Relaxed structures from a DFT study of interstitial C near the interface of nitrided SiO2 on the polar faces of 4H-SiC

They can include metastable forms and reference structures, such as a clean host or a free molecule. Learned potentials proposed many of the starting structures, and made any amorphous part.

A periodic cell (C84H3N13O62Si122), relaxed in r2SCAN:
284
Lattice="11.0972 0 0 -0.4268 11.089 0 -0.4669 -0.38 26.8402" pbc="T T T"
C 7.985 0.713 0.516
C 2.01 2.067 0.68
C 6.338 6.532 0.718
C 3.278 7.302 0.664
C 0.202 7.96 0.671
C 10.127 2.944 0.76
C 1.201 5.067 0.832
N 8.373 8.81 0.849
N 5.402 9.588 0.833
N 4.997 1.39 0.887
N 7.087 3.62 0.932
N 4.183 4.297 0.933
N 2.443 10.263 0.925
N 10.538 10.983 0.881
N 9.246 5.837 0.972
Si 5.022 7.876 1.236
Si 7.1 10.025 1.228
Si 1.569 0.336 1.343
Si 9.724 1.147 1.288
Si 6.679 1.909 1.307
Si 3.74 2.596 1.311
Si 1.987 8.564 1.314
Si 10.041 9.304 1.278
Si 4.133 10.774 1.338
Si 0.754 3.341 1.4
Si 8.777 4.142 1.384
Si 5.833 4.79 1.388
Si 2.928 5.525 1.383
Si -0.166 6.261 1.446
Si 8.049 7.1 1.355
C 4.988 7.801 3.148
C 1.569 0.389 3.235
C 9.677 1.147 3.197
C 6.715 1.855 3.189
C 3.685 2.596 3.197
C 8.838 4.089 3.246
C 2.859 5.573 3.247
C 7.982 7.089 3.221
C 1.986 8.509 3.214
C 10.12 9.254 3.195
C 7.125 10.042 3.163
C 4.137 10.75 3.23
C 0.737 3.343 3.27
C 5.848 4.841 3.265
C -0.13 6.298 3.3
Si 5.403 3.055 3.793
Si 7.594 5.358 3.819
Si 4.547 6.105 3.819
Si 6.695 8.312 3.828
Si 3.704 9.024 3.845
Si 8.832 10.501 3.834
Si 6.274 0.151 3.863
Si 3.277 0.881 3.872
Si 0.292 1.616 3.873
Si 8.398 2.367 3.869
Si 2.445 3.839 3.881
Si 10.542 4.57 3.908
Si 1.58 6.799 3.891
Si 9.685 7.555 3.888
Si 0.716 9.751 3.862
C 5.394 3.032 5.646
C 7.619 5.369 5.671
C 4.543 6.107 5.696
C 6.691 8.295 5.745
C 8.832 10.494 5.744
C 6.277 0.155 5.771
C 3.282 0.887 5.774
C 0.294 1.619 5.768
C 8.4 2.37 5.773
C 2.442 3.846 5.772
C 10.539 4.575 5.792
C 1.582 6.799 5.786
C 9.682 7.551 5.782
C 3.71 9.018 5.76
C 0.724 9.746 5.763
Si 5.849 4.825 5.943
Si 1.577 0.381 6.391
Si 9.682 1.126 6.391
Si 6.699 1.89 6.42
Si 3.721 2.617 6.387
Si 0.73 3.347 6.399
Si 8.812 4.098 6.412
Si 2.874 5.569 6.393
Si -0.137 6.311 6.404
Si 7.968 7.063 6.395
Si 4.997 7.794 6.394
Si 2.007 8.523 6.412
Si 10.114 9.27 6.403
Si 7.124 10.012 6.396
Si 4.141 10.747 6.403
C 6.238 4.438 7.578
C 1.589 0.376 8.275
C 9.692 1.113 8.275
C 6.709 1.832 8.33
C 3.756 2.637 8.288
C 0.751 3.344 8.285
C 8.867 4.099 8.301
C 2.873 5.578 8.284
C -0.14 6.322 8.285
C 7.959 7.032 8.311
C 4.986 7.796 8.299
C 2.006 8.521 8.317
C 10.119 9.266 8.301
C 7.131 9.989 8.296
C 4.136 10.746 8.306
C 5.813 4.869 8.812
Si -0.114 -0.097 8.934
Si 7.991 0.618 8.946
Si 2.048 2.089 8.886
Si 10.114 2.846 8.88
Si 1.154 5.107 8.889
Si 8.414 8.769 8.938
Si 5.417 9.517 8.944
Si 5.009 1.378 8.958
Si 7.174 3.561 8.976
Si 9.268 5.804 8.952
Si 3.287 7.292 8.961
Si 0.294 8.03 8.951
Si 2.433 10.245 8.953
Si 4.057 4.347 9.056
Si 6.258 6.646 9.051
C 10.113 2.831 10.732
C -0.097 -0.097 10.844
C 8.006 0.619 10.846
C 2.06 2.07 10.755
C 1.172 5.112 10.758
C 8.426 8.776 10.84
C 5.006 1.375 10.857
C 7.205 3.551 10.905
C 4.125 4.325 10.936
C 9.277 5.8 10.858
C 6.29 6.581 10.92
C 3.29 7.273 10.877
C 0.289 8.021 10.864
C 5.419 9.491 10.853
C 2.434 10.234 10.87
Si 0.75 3.337 11.17
Si 1.6 0.397 11.509
Si 9.724 1.142 11.45
Si 6.728 1.859 11.482
Si 3.71 2.591 11.504
Si 8.895 4.051 11.482
Si 5.899 4.803 11.487
Si 2.84 5.551 11.533
Si -0.114 6.28 11.502
Si 8.011 7.055 11.479
Si 4.987 7.769 11.536
Si 1.992 8.502 11.499
Si 10.129 9.283 11.484
Si 7.13 9.994 11.468
Si 4.149 10.734 11.477
C 0.754 3.335 12.897
C 6.696 1.871 13.349
C 8.015 7.06 13.337
C 9.739 1.172 13.352
C 3.699 2.607 13.408
C 8.929 4.053 13.402
C 5.919 4.829 13.416
C 1.976 8.493 13.388
C 10.122 9.314 13.397
C 7.12 10.005 13.359
C 4.146 10.714 13.371
C 1.603 0.42 13.507
C 2.832 5.512 13.463
C -0.113 6.258 13.462
C 4.973 7.731 13.452
Si 0.372 1.843 13.917
Si 2.228 3.738 13.921
Si -0.354 4.387 13.932
Si 6.265 0.154 13.976
Si 3.344 0.886 14.035
Si 8.421 2.358 13.954
Si 5.439 3.124 14.016
Si 7.676 5.329 13.954
Si 9.691 7.586 13.98
Si 6.711 8.265 14.001
Si 3.689 8.991 13.956
Si 8.815 10.554 13.96
Si 4.566 5.963 14.078
Si 1.577 6.743 14.107
Si 0.724 9.751 14.086
C 0.755 3.301 15.22
H 6.722 8.264 15.483
O 8.405 2.185 15.594
O 7.953 5.458 15.572
O 3.487 8.964 15.579
O 8.565 10.733 15.598
N 6.311 0.397 15.724
O 3.649 0.96 15.662
O 4.563 5.681 15.72
N 9.514 7.783 15.691
N 5.39 3.098 15.778
N 0.737 9.444 15.838
N 1.641 6.815 15.885
Si 7.935 0.747 16.216
Si 5.069 1.459 16.321
H 0.74 3.272 16.309
Si 2.136 8.458 16.318
Si 8.994 6.328 16.454
O 10.369 5.455 16.719
Si -0.62 8.787 16.718
Si 5.023 4.494 16.751
Si 0.62 6.272 17.194
O 6.134 5.168 17.735
O 0.037 7.699 17.747
O 7.934 0.865 17.795
O 3.918 3.936 17.843
O 8.236 6.779 17.779
O 2.595 8.447 17.846
O 9.746 9.695 17.842
O 4.914 1.518 17.938
Si 6.881 6.351 18.537
O 1.173 5.667 18.616
O 5.961 7.678 18.694
O 0.301 0.645 18.821
Si 4.004 2.599 18.768
O 2.523 2.001 18.994
Si 10.017 10.478 19.224
Si 7.633 0.391 19.3
O 6.046 10.34 19.347
Si 2.479 8.864 19.386
O 2.097 10.435 19.416
Si 1.729 0.748 19.586
O 9.023 -0.216 19.82
Si 5.547 8.835 19.751
O 7.436 5.814 19.95
Si 0.689 6.384 20.029
O 3.96 8.776 20.015
O 7.413 1.746 20.15
O 10.147 6.226 20.116
O 1.444 7.841 20.114
O 4.644 2.836 20.224
O -0.368 9.8 20.553
Si 8.812 5.532 20.756
O 8.935 3.905 20.879
O 6.242 8.432 21.149
O 1.395 0.875 21.182
Si 7.93 2.717 21.352
O 1.192 5.643 21.385
Si 5.137 2.624 21.743
Si 0.208 10.664 21.824
O 6.559 3.383 21.93
O 5.432 1.074 22.137
O 8.584 6.165 22.217
O 7.572 10.439 22.156
O 8.676 1.836 22.494
Si 6.598 9.208 22.504
O 3.985 3.122 22.747
O 10.52 0.007 22.775
O 1.272 9.897 22.778
Si 8.971 0.322 22.993
Si 1.291 5.787 22.986
O 5.29 9.805 23.235
O 2.348 6.931 23.418
Si 5.272 0.238 23.514
O 1.828 4.381 23.548
Si 7.728 6.626 23.484
O 7.338 8.182 23.465
O 6.391 5.722 23.633
O -0.099 6.142 23.72
O 3.712 0.236 23.856
Si 3.182 3.666 24.027
Si 2.035 10.361 24.138
O 8.624 0.007 24.561
O 4.584 7.326 24.68
O 6.137 0.867 24.754
O 4.199 4.687 24.765
Si 5.294 5.87 24.799
O 8.627 6.536 24.804
Si 2.987 7.532 24.766
O 2.574 9.067 24.918
O 1.494 0.131 25.097
O 2.644 2.535 25.053
Si 10.121 6.057 25.078
O -0.063 2.161 25.162
O 8.261 2.372 25.317
O 9.977 4.471 25.428
Si 7.598 0.867 25.488
Si 1.409 1.654 25.647
Si 9.729 2.912 25.782
O 2.511 6.709 26.09
O -0.295 7.154 26.102
O 6.138 5.871 26.171
H 0.765 4.687 26.582

A periodic cell (C84H3N13O62Si122, charge +1, net moment 1 μB), relaxed in r2SCAN:
284
Lattice="11.0972 0 0 -0.4268 11.089 0 -0.4669 -0.38 26.8402" pbc="T T T"
C 7.991 0.729 0.513
C 2.034 2.08 0.703
C 10.141 2.966 0.749
C 6.351 6.54 0.741
C 3.295 7.307 0.68
C 0.227 7.982 0.654
C 1.223 5.081 0.848
N 5.009 1.399 0.907
N 7.096 3.639 0.924
N 9.27 5.897 0.921
N 8.383 8.829 0.864
N 5.413 9.59 0.859
N 2.463 10.274 0.935
N 10.563 10.991 0.862
N 4.197 4.305 0.967
Si 9.748 1.15 1.243
Si 7.109 10.04 1.23
Si 1.589 0.346 1.343
Si 6.682 1.93 1.297
Si 8.789 4.212 1.31
Si 5.034 7.873 1.262
Si 2.006 8.575 1.31
Si 10.061 9.314 1.262
Si 4.147 10.779 1.348
Si 3.762 2.61 1.351
Si 0.769 3.352 1.4
Si 5.845 4.8 1.417
Si 2.95 5.536 1.414
Si -0.143 6.289 1.425
Si 8.06 7.122 1.364
C 1.582 0.395 3.243
C 9.701 1.141 3.158
C 6.734 1.887 3.208
C 8.857 4.199 3.153
C 7.989 7.097 3.247
C 4.999 7.788 3.187
C 2.004 8.517 3.214
C 10.138 9.261 3.185
C 7.133 10.053 3.177
C 4.153 10.757 3.241
C 3.728 2.606 3.259
C 0.747 3.346 3.28
C 5.862 4.842 3.295
C 2.886 5.576 3.286
C -0.105 6.322 3.283
Si 8.469 2.457 3.61
Si 6.7 8.32 3.841
Si 3.717 9.022 3.85
Si 8.845 10.492 3.818
Si 6.287 0.166 3.863
Si 3.291 0.884 3.883
Si 0.296 1.615 3.87
Si 5.449 3.1 3.896
Si 2.458 3.839 3.902
Si 10.561 4.601 3.869
Si 7.561 5.376 3.871
Si 4.585 6.075 3.895
Si 1.601 6.807 3.888
Si 9.7 7.559 3.88
Si 0.731 9.752 3.858
C 8.562 2.818 5.391
C 8.849 10.372 5.735
C 6.236 0.1 5.779
C 3.283 0.874 5.786
C 0.27 1.587 5.78
C 5.444 3.084 5.806
C 2.432 3.829 5.791
C 10.579 4.613 5.769
C 7.526 5.419 5.77
C 4.573 6.056 5.787
C 1.598 6.798 5.785
C 9.696 7.518 5.776
C 6.676 8.299 5.757
C 3.703 8.993 5.765
C 0.732 9.731 5.766
C 8.273 1.817 6.183
Si 1.585 0.359 6.403
Si 3.706 2.602 6.42
Si 0.715 3.329 6.404
Si 8.857 4.332 6.398
Si 5.85 4.834 6.423
Si 2.87 5.56 6.412
Si -0.102 6.326 6.405
Si 7.967 7.106 6.412
Si 4.986 7.778 6.415
Si 2.009 8.509 6.421
Si 10.143 9.203 6.409
Si 7.116 9.982 6.409
Si 4.102 10.702 6.418
Si 9.799 0.869 6.501
Si 6.497 1.754 6.586
C 8.807 4.078 8.246
C 1.578 0.353 8.287
C 9.702 1.061 8.343
C 3.713 2.596 8.301
C 0.72 3.33 8.282
C 5.838 4.82 8.309
C 2.868 5.555 8.292
C -0.139 6.3 8.283
C 7.974 7.048 8.307
C 4.984 7.773 8.308
C 1.998 8.501 8.322
C 10.12 9.244 8.31
C 7.118 9.989 8.304
C 4.122 10.717 8.32
C 6.64 1.837 8.418
Si 2.016 2.072 8.9
Si 10.087 2.829 8.864
Si 1.155 5.087 8.895
Si 9.259 5.807 8.939
Si 7.968 0.605 8.981
Si 4.938 1.348 9.009
Si 7.105 3.592 8.952
Si 4.13 4.322 8.958
Si 6.263 6.546 8.95
Si 3.28 7.271 8.963
Si 0.289 8.007 8.965
Si 8.408 8.767 8.953
Si 5.407 9.486 8.959
Si 2.419 10.219 8.971
Si -0.525 10.949 8.986
C 10.069 2.83 10.714
C 2.027 2.06 10.759
C 7.127 3.592 10.839
C 1.154 5.096 10.755
C 9.26 5.792 10.835
C 6.265 6.539 10.843
C 8.406 8.773 10.844
C -0.112 -0.113 10.872
C 7.975 0.621 10.861
C 4.96 1.353 10.881
C 4.136 4.319 10.864
C 3.27 7.262 10.868
C 0.27 8.006 10.87
C 5.403 9.478 10.858
C 2.412 10.218 10.88
Si 0.716 3.327 11.166
Si 1.584 0.386 11.532
Si 9.7 1.135 11.458
Si 6.682 1.865 11.466
Si 3.682 2.597 11.493
Si 8.853 4.057 11.453
Si 5.853 4.817 11.494
Si 2.834 5.533 11.503
Si -0.13 6.265 11.503
Si 7.979 7.04 11.45
Si 4.975 7.744 11.507
Si 1.975 8.484 11.505
Si 10.11 9.266 11.503
Si 7.108 9.986 11.482
Si 4.124 10.711 11.496
C 0.719 3.321 12.89
C 6.672 1.878 13.329
C 7.989 7.05 13.312
C 9.716 1.164 13.35
C 3.672 2.607 13.395
C 8.89 4.043 13.367
C 5.893 4.825 13.403
C 2.813 5.496 13.438
C 4.958 7.715 13.425
C 1.958 8.477 13.386
C 10.103 9.303 13.404
C 7.099 9.998 13.363
C 4.126 10.702 13.379
C 1.584 0.41 13.515
C -0.139 6.244 13.453
Si 0.347 1.833 13.92
Si 8.395 2.352 13.944
Si 2.198 3.731 13.91
Si -0.387 4.376 13.92
Si 7.651 5.324 13.941
Si 6.245 0.152 13.973
Si 3.325 0.882 14.036
Si 5.411 3.123 14.011
Si 9.666 7.574 13.977
Si 6.688 8.252 13.992
Si 3.674 8.973 13.951
Si 8.795 10.545 13.966
Si 4.54 5.956 14.069
Si 1.557 6.726 14.1
Si 0.709 9.735 14.093
C 0.721 3.295 15.213
H 6.698 8.238 15.472
O 8.384 2.188 15.582
O 7.945 5.445 15.552
O 3.48 8.931 15.571
O 8.549 10.735 15.598
N 6.296 0.406 15.712
O 3.634 0.966 15.657
O 4.543 5.678 15.707
N 9.495 7.77 15.685
N 5.372 3.103 15.768
N 0.729 9.421 15.836
N 1.626 6.789 15.874
Si 7.92 0.751 16.216
Si 5.055 1.465 16.319
H 0.706 3.271 16.301
Si 2.127 8.43 16.316
Si 8.981 6.312 16.449
Si 5.005 4.497 16.749
O 10.355 5.437 16.707
Si -0.632 8.77 16.718
Si 0.607 6.248 17.192
O 6.12 5.17 17.725
O 0.025 7.677 17.737
O 7.917 0.868 17.792
O 3.903 3.934 17.837
O 8.223 6.765 17.77
O 2.59 8.415 17.839
O 9.747 9.685 17.841
O 4.908 1.524 17.933
Si 6.872 6.345 18.54
O 1.165 5.649 18.611
O 5.957 7.674 18.698
O 0.29 0.641 18.826
Si 3.993 2.6 18.769
O 2.517 1.992 18.987
Si 10.012 10.469 19.227
Si 7.624 0.385 19.298
O 6.034 10.337 19.342
Si 2.472 8.851 19.377
O 2.084 10.42 19.387
Si 1.726 0.736 19.579
O 9.012 -0.23 19.809
Si 5.538 8.832 19.753
O 7.435 5.805 19.948
Si 0.69 6.369 20.029
O 3.95 8.771 20.01
O 10.149 6.213 20.119
O 1.434 7.831 20.105
O 7.408 1.739 20.15
O 4.635 2.84 20.222
O -0.373 9.796 20.56
Si 8.811 5.522 20.755
O 8.935 3.895 20.873
O 1.412 0.857 21.179
O 6.23 8.434 21.153
Si 7.927 2.712 21.348
O 1.209 5.637 21.385
Si 5.135 2.628 21.739
Si 0.212 10.658 21.828
O 6.559 3.383 21.924
O 5.426 1.076 22.134
O 8.585 6.152 22.218
O 7.583 10.431 22.154
O 8.671 1.834 22.495
Si 6.601 9.206 22.505
O 10.528 0.017 22.779
O 3.992 3.132 22.751
O 1.269 9.894 22.797
Si 8.976 0.321 22.987
Si 1.31 5.786 22.985
O 5.304 9.813 23.249
O 2.373 6.921 23.429
Si 5.275 0.245 23.513
Si 7.738 6.624 23.486
O 7.339 8.176 23.463
O 1.835 4.382 23.565
O 6.408 5.714 23.658
O -0.082 6.155 23.71
O 3.718 0.231 23.865
Si 3.196 3.672 24.035
Si 2.041 10.355 24.15
O 8.626 0.013 24.559
O 4.603 7.33 24.702
O 6.139 0.89 24.751
O 4.21 4.69 24.782
Si 5.307 5.871 24.817
O 8.646 6.546 24.803
Si 3.004 7.528 24.777
O 2.578 9.06 24.933
O 1.517 0.13 25.128
O 2.673 2.539 25.069
Si 10.141 6.071 25.067
O -0.031 2.163 25.17
O 8.283 2.385 25.313
O 10.01 4.482 25.425
Si 7.603 0.885 25.471
Si 1.442 1.658 25.658
Si 9.758 2.922 25.764
O 2.536 6.703 26.109
O -0.263 7.169 26.09
O 6.144 5.868 26.199
H 0.809 4.698 26.597

A periodic cell (C84H3N13O62Si122, charge +1, net moment 1 μB), relaxed in r2SCAN:
284
Lattice="11.0972 0 0 -0.4268 11.089 0 -0.4669 -0.38 26.8402" pbc="T T T"
C 7.959 0.683 0.495
C 1.986 2.045 0.69
C 6.322 6.503 0.744
C 3.265 7.275 0.683
C 0.188 7.93 0.676
N 4.933 1.351 0.832
C 10.105 2.926 0.759
N 7.061 3.597 0.92
C 1.193 5.045 0.856
N 8.353 8.769 0.881
N 5.384 9.552 0.851
N 2.416 10.225 0.916
N 10.524 10.943 0.859
N 4.167 4.27 0.962
N 9.228 5.813 0.991
Si 9.717 1.11 1.24
Si 6.606 1.879 1.229
Si 7.083 9.993 1.225
Si 1.551 0.305 1.327
Si 3.712 2.571 1.321
Si 5.008 7.839 1.264
Si 1.969 8.531 1.317
Si 10.026 9.268 1.278
Si 4.099 10.738 1.315
Si 0.734 3.318 1.403
Si 8.749 4.127 1.373
Si 5.817 4.765 1.412
Si 2.923 5.504 1.413
Si 8.027 7.061 1.397
Si -0.179 6.235 1.452
C 6.6 1.818 3.091
C 1.555 0.36 3.225
C 9.678 1.109 3.154
C 3.672 2.575 3.228
C 4.981 7.761 3.188
C 1.971 8.48 3.218
C 10.107 9.228 3.203
C 7.115 10.017 3.174
C 4.107 10.712 3.213
C 0.719 3.324 3.282
C 8.801 4.053 3.26
C 5.84 4.813 3.291
C 2.866 5.553 3.286
C -0.143 6.27 3.309
C 7.966 7.034 3.28
Si 8.306 2.279 3.6
Si 6.236 0.117 3.822
Si 5.379 3.076 3.847
Si 6.688 8.285 3.85
Si 3.69 8.989 3.843
Si 8.826 10.484 3.83
Si 3.265 0.853 3.865
Si 0.292 1.592 3.858
Si 2.429 3.821 3.894
Si 10.519 4.543 3.906
Si 7.545 5.297 3.916
Si 4.571 6.053 3.894
Si 1.574 6.773 3.897
Si 9.675 7.528 3.897
Si 0.707 9.725 3.86
C 7.952 2.169 5.373
C 6.231 0.101 5.747
C 3.306 0.862 5.77
C 0.402 1.595 5.76
C 5.338 3.115 5.757
C 2.429 3.847 5.784
C 10.583 4.605 5.798
C 7.565 5.311 5.817
C 4.586 6.065 5.786
C 1.597 6.795 5.792
C 9.687 7.54 5.792
C 6.699 8.294 5.765
C 3.703 8.989 5.759
C 0.731 9.728 5.767
C 8.853 10.507 5.758
C 8.925 2.508 6.181
Si 1.633 0.344 6.397
Si 6.462 1.821 6.407
Si 3.671 2.605 6.406
Si 0.75 3.344 6.412
Si 5.841 4.822 6.423
Si 2.881 5.568 6.413
Si -0.104 6.34 6.418
Si 7.975 7.068 6.426
Si 4.997 7.786 6.414
Si 2.011 8.509 6.422
Si 10.128 9.251 6.417
Si 7.133 10.015 6.403
Si 4.117 10.699 6.406
Si 9.924 1.01 6.502
Si 8.927 4.293 6.574
C 1.601 0.363 8.284
C 9.734 1.093 8.344
C 6.718 1.881 8.271
C 3.73 2.608 8.286
C 0.741 3.344 8.292
C 5.849 4.829 8.309
C 2.883 5.569 8.293
C -0.123 6.325 8.299
C 7.988 7.063 8.322
C 5 7.785 8.307
C 2.017 8.518 8.322
C 10.131 9.265 8.315
C 7.134 10.009 8.295
C 4.148 10.731 8.305
C 8.851 4.157 8.393
Si 7.996 0.634 8.934
Si 4.995 1.373 8.945
Si 2.039 2.081 8.902
Si 10.115 2.856 8.912
Si 1.172 5.107 8.904
Si -0.08 -0.122 8.986
Si 7.132 3.618 8.952
Si 4.145 4.334 8.954
Si 9.286 5.864 9.004
Si 6.277 6.559 8.954
Si 3.297 7.286 8.963
Si 0.309 8.032 8.969
Si 8.419 8.789 8.952
Si 5.428 9.502 8.95
Si 2.445 10.238 8.968
C 10.1 2.849 10.748
C 7.996 0.65 10.83
C 5.004 1.377 10.834
C 2.052 2.077 10.76
C 7.146 3.608 10.84
C 1.173 5.117 10.764
C 6.285 6.556 10.848
C 8.424 8.796 10.844
C 5.425 9.495 10.849
C -0.089 -0.093 10.873
C 4.154 4.338 10.861
C 9.286 5.832 10.882
C 3.29 7.28 10.869
C 0.293 8.029 10.875
C 2.437 10.239 10.876
Si 0.747 3.347 11.18
Si 1.607 0.403 11.531
Si 9.721 1.153 11.459
Si 6.71 1.885 11.457
Si 3.713 2.611 11.476
Si 8.876 4.081 11.465
Si 5.872 4.834 11.494
Si 2.855 5.551 11.506
Si -0.103 6.292 11.524
Si 7.994 7.069 11.468
Si 4.995 7.763 11.507
Si 1.998 8.506 11.506
Si 10.13 9.286 11.504
Si 7.128 10.014 11.468
Si 4.153 10.736 11.475
C 0.748 3.341 12.901
C 6.694 1.896 13.321
C 8.002 7.075 13.326
C 9.735 1.181 13.352
C 3.7 2.621 13.382
C 8.911 4.064 13.378
C 5.913 4.844 13.404
C 2.836 5.515 13.441
C 4.978 7.737 13.426
C 1.979 8.498 13.386
C 10.121 9.321 13.406
C 7.119 10.024 13.352
C 4.148 10.725 13.363
C 1.605 0.427 13.512
C -0.114 6.265 13.469
Si 0.37 1.849 13.923
Si 8.415 2.37 13.946
Si 2.227 3.748 13.914
Si -0.362 4.395 13.931
Si 7.669 5.344 13.947
Si 3.694 8.997 13.947
Si 6.265 0.173 13.964
Si 3.346 0.899 14.026
Si 5.433 3.139 14.005
Si 9.685 7.595 13.983
Si 6.705 8.281 13.994
Si 8.813 10.564 13.965
Si 4.562 5.976 14.071
Si 1.581 6.746 14.107
Si 0.728 9.754 14.093
C 0.748 3.308 15.221
H 6.71 8.285 15.474
O 3.649 0.981 15.648
O 8.398 2.201 15.583
O 7.959 5.465 15.559
O 3.497 8.962 15.569
O 8.561 10.748 15.597
N 6.31 0.422 15.704
O 4.564 5.695 15.708
N 9.509 7.789 15.689
N 5.386 3.116 15.762
N 0.745 9.44 15.837
N 1.651 6.812 15.88
Si 7.931 0.764 16.215
Si 5.068 1.478 16.313
H 0.734 3.281 16.31
Si 2.147 8.455 16.317
Si 8.999 6.33 16.453
Si 5.02 4.507 16.746
O 10.375 5.457 16.702
Si -0.616 8.788 16.719
Si 0.625 6.268 17.193
O 6.138 5.173 17.721
O 0.042 7.697 17.739
O 7.923 0.876 17.791
O 3.915 3.944 17.833
O 8.242 6.774 17.778
O 2.605 8.441 17.841
O 9.75 9.699 17.836
O 4.918 1.535 17.928
Si 6.885 6.35 18.537
O 1.171 5.662 18.614
O 5.965 7.677 18.683
O 0.308 0.645 18.819
Si 4.004 2.61 18.767
O 2.529 1.999 18.989
Si 10.021 10.481 19.221
Si 7.631 0.393 19.297
O 6.048 10.338 19.339
Si 2.485 8.86 19.384
O 2.102 10.43 19.408
Si 1.738 0.744 19.583
Si 5.551 8.832 19.744
O 9.025 -0.208 19.809
O 7.437 5.808 19.947
Si 0.691 6.379 20.032
O 3.965 8.771 20.012
O 7.406 1.745 20.149
O 10.149 6.22 20.122
O 1.446 7.836 20.107
O 4.641 2.852 20.222
O -0.367 9.797 20.547
Si 8.811 5.527 20.758
O 8.933 3.9 20.883
O 6.25 8.421 21.138
O 1.408 0.863 21.181
Si 7.926 2.713 21.353
O 1.2 5.64 21.388
Si 5.132 2.625 21.741
Si 0.212 10.656 21.82
O 6.557 3.377 21.936
O 5.416 1.068 22.121
O 7.574 10.427 22.146
O 8.574 6.157 22.22
O 8.671 1.828 22.494
Si 6.597 9.197 22.494
O 10.524 0.005 22.769
O 3.987 3.117 22.758
O 1.266 9.882 22.783
Si 8.973 0.312 22.978
Si 1.295 5.776 22.989
O 5.283 9.796 23.216
O 2.35 6.916 23.436
Si 5.26 0.227 23.493
Si 7.72 6.62 23.487
O 7.325 8.173 23.468
O 1.828 4.37 23.555
O 6.388 5.711 23.656
O -0.099 6.126 23.721
O 3.705 0.223 23.853
Si 3.182 3.657 24.037
Si 2.03 10.345 24.14
O 8.626 -0.007 24.549
O 6.129 0.855 24.736
O 4.583 7.314 24.714
O 4.196 4.673 24.789
Si 5.292 5.857 24.821
O 8.625 6.532 24.807
Si 2.985 7.52 24.782
O 2.57 9.055 24.929
O 1.493 0.118 25.106
O 2.639 2.528 25.068
Si 10.116 6.046 25.072
O -0.07 2.148 25.17
O 8.251 2.356 25.317
O 9.968 4.462 25.443
Si 7.59 0.848 25.46
Si 1.405 1.642 25.647
Si 9.718 2.901 25.775
O 2.504 6.693 26.109
O -0.299 7.13 26.111
O 6.134 5.854 26.201
H 0.77 4.675 26.605
